Simulation summary

substrate-free ZrO2 film with a thickness of 6 cation layers, cut parallel to the (001) plane of the polar Pca21 crystal, polarization along c, per 27 Å² cell: 4 H2O on each side, 1 H⁺ removed from the positive side and added to the negative side by r2SCAN+rVV10 (remark: not checked against measurements) → average Bader charge per cation in cation layer 1 from the P+ surface 2.68 e, average Bader charge per cation in cation layer 2 from the P+ surface 2.68 e, average Bader charge per cation in cation layer 3 from the P+ surface 2.68 e, average Bader charge per cation in cation layer 4 from the P+ surface 2.68 e, average Bader charge per cation in cation layer 5 from the P+ surface 2.68 e, average Bader charge per cation in cation layer 6 from the P+ surface 2.70 e
a-Al2O3 with a surface OH coverage of 7.2 per nm², Mo(CO)6 adsorbed on a full inhibitor layer of (dimethylamino)trimethylsilane (bound by SiMe3(NMe2) + H* → SiC3H9* + C2H7N; 2.7 per nm²), 1.11 nm² surface unit cell, gas-phase pressure of 10 Pa by transition-state theory on ωB97M-V//r2SCAN+rVV10 (remark: not checked against measurements; one patch of a glass that a learned potential made; the slab has a lower form; with estimated vibrations) → log10 θeq of the intact molecule at 250 °C, neglecting reactions -6.9